Computed values

At the anisotropic Eliashberg theory in PBEsol level, tetragonal YPt5P (P4/mmm, No. 123) shows a Tc obtained by solving the anisotropic Eliashberg equations of 0.0 K. According to anisotropic Eliashberg theory in PBEsol, tetragonal Ac2RhTl4In4 (P4/mmm, No. 123) has a Tc obtained by solving the anisotropic Eliashberg equations of 0.1 K. According to anisotropic Eliashberg theory in PBEsol, Zr6PbBi (Pm-3) has a Tc obtained by solving the anisotropic Eliashberg equations of 10.9 K. At the anisotropic Eliashberg theory in PBEsol level, ε-ZrH2 shows a Tc obtained by solving the anisotropic Eliashberg equations of 0.0 K. At the anisotropic Eliashberg theory in PBEsol level, tetragonal RaPd2As2 (P4/mmm, No. 123) shows a Tc obtained by solving the anisotropic Eliashberg equations of 0.3 K. According to anisotropic Eliashberg theory in PBEsol, Nb2CP MAX phase has a Tc obtained by solving the anisotropic Eliashberg equations of 0.6 K. According to anisotropic Eliashberg theory in PBEsol, Zr4CN3 (Pm-3m) has a Tc obtained by solving the anisotropic Eliashberg equations of 4.1 K.